We ran r2SCAN on In2SnTeO8 (Cmmm) and found that its effective electron mass in the c direction is 0.21 m0, its effective mass of electrons along the crystallographic a axis is 0.22 m0 and its electron effective mass along b is 0.28 m0.
We ran r²SCAN+rVV10 on C10H22O4SeSn2 (P-1) and found that its valence-band hole effective mass at an angle of 4° to a is 22 m0.
We ran r²SCAN+rVV10 on C13H8N2OTe (C2) and found that its EFG Vzz (O) is -17.9 ×10²¹ V/m², its EFG asymmetry (O) is 0.24, its O quadrupolar coupling constant CQ (absolute value) is 11.1 MHz, its highest O NQR frequency is 3.28 MHz, its EFG Vzz (Te) is 67.3 ×10²¹ V/m² and its EFG asymmetry (Te) is 0.71.
We ran r2SCAN on Y2Ni2SiC (Immm) and found that its resistivity × MFP, worst axis is 42.0 ×10⁻¹⁶ Ω m².
We ran r2SCAN on MoNb2Hf (Immm) and found that its wavelength of the dip in reflectivity is 420 nm and its reflectivity at the dip is 51 %.
When VRhMnSe4 (P1) is calculated with r2SCAN, the number of electrons in occupied 3d states per Mn atom is 5.3, the barycentre of the filled part of the Mn 3d band referenced to the valence band edge Ev is -3.36 eV, the number of electrons in occupied 4d states per Rh atom is 8.0, the barycentre of the filled part of the Rh 4d band referenced to the valence band edge Ev is -2.89 eV, the number of electrons in occupied 3d states per V atom is 3.7 and the barycentre of the filled part of the V 3d band referenced to the valence band edge Ev is -1.71 eV.
We ran r²SCAN+rVV10 on Na4KBr5 (C2/m) and found that its me* (DOS) is 0.34 m0, its electron effective density of states (Nc) at 300 K is 5e+18 cm^-3, its energy of the next conduction band above the lowest one is 2.00 eV, its hole mass is 2.8 m0, its hole DOS effective mass is 5.2 m0 and its effective density of states for holes at T = 300 K is 2.9e+20 cm^-3.
We ran r2SCAN on Pt2PdSc (P4/mmm) and found that its unscreened Drude plasma frequency ħω_p is 4.81 eV, its minimum Drude plasma frequency over polarization directions is 4.45 eV, its position of the lowest plasmon resonance is 11.20 eV, its fraction of incident sunlight absorbed by an opaque specimen is 42 %, its T_lum (film thickness 10 nm) is 10 % and its width of the hyperbolic region is 0.00 eV.
When Sn4IrNi2 (R-3m) is calculated with r2SCAN, the reflectance at 450 nm is 52 %, the reflectance at 550 nm is 52 %, the reflectance at 633 nm is 51 % and the reflectance at 650 nm is 50 %.
We ran r2SCAN on AlCr6P (Pm-3) (remark: metallic, and in good metals electrons carry most of the heat) and found that its ratio of bulk to shear moduli (K/G) is 0.73, its P-wave velocity VP is 6.53 km s⁻¹, its sound velocity vT (shear mode) is 4.55 km s⁻¹, its Debye-averaged speed of sound is 4.94 km s⁻¹, its Debye characteristic temperature is 646 K and its lower limit of lattice thermal conductivity is 1.7 W/m·K.
We ran r2SCAN on V2PdN (R3m) and found that its E_f is -0.79 eV/atom.
When Sn4Ca3Sr2 (P21/c) is calculated with r2SCAN, the density of states at the Fermi level with spin-orbit coupling is 0.75 per eV per atom.
We ran r2SCAN on GaLi2 (Cmcm) and found that its average volume of lithium atoms by Bader partitioning is 3.8 Å³ and its average volume of gallium atoms by Bader partitioning is 38.1 Å³.
When C18H36N8O8S2 (P-1) is calculated with r²SCAN+rVV10, the valence-band separation Ev1 − Ev2 is 0.00 eV.
We ran r2SCAN on Al4GaAu3Ca2 (P-4m2) and found that its abs. cross section per particle volume (small sphere in water, 400–700 nm) is 22 μm²/μm³ and its abs. cross section per particle volume (small sphere in water, 700–1350 nm) is 5.2 μm²/μm³.
When PtCoTe4 (P2/m) is calculated with r²SCAN+rVV10, the abs. cross section per particle volume (small sphere in water, 400–700 nm) is 15 μm²/μm³ and the abs. cross section per particle volume (small sphere in water, 700–1350 nm) is 4.4 μm²/μm³.